Computed values

At the r2SCAN+rVV10 level, C15H14N2O3 (C2/c, no. 15) shows an electron mass (at 12° from [10−1]) of 1.4 m_e, an electron mass (at 18° from [101]) of 3.4 m_e and an electron mass (along b) of 7.7 m_e.